K2HgGeSe4 (I-42m) / PET-OMat-S+D3(BJ) (machine-learned potential) / elastic constant C44 9.01 GPa / Poisson's ratio (Hill average) 0.281 / longitudinal speed of sound in a polycrystal 2.842 km/s / transverse speed of sound in a polycrystal 1.569 km/s / elastic Debye temperature 173.3 K
24R-SiC (R3m), F on the C site (F_C) (site 1 of 8), 12.5% F / r2SCAN (remark: doubtful: a label or description may not fit the structure that was computed) / mean distance from the doped site to its 4 nearest neighbours 2.507 Å
WMoGe4 (Cmmm), (010) surface, 8.2 Å film / r2SCAN / surface energy 1.56 J/m2
FePt3Ga (C2/c), (010) facet, 7.2 Å film / HSE06 / net moment 0.87 μB/atom